r2SCAN+U run on manganese dioxide (Pbcn) finished: density = 5.28 g/cm³, energy above competing phases = 18 meV/atom [experiment: MnO2 (pyrolusite, P42/mnm): density 5.026 g/cm³ (given as specific gravity)]
r2SCAN+U run on TiLiO2 (I41/a) finished: net moment = 0.0 μB per atom
r2SCAN meta-GGA run on Sc4Pt6Ga7 (Im-3m) finished: net moment = 0.0 μB per atom
HSE06 hybrid DFT run on Ti2BiRbO6 (R3m) finished: theoretical band gap = 4.0 eV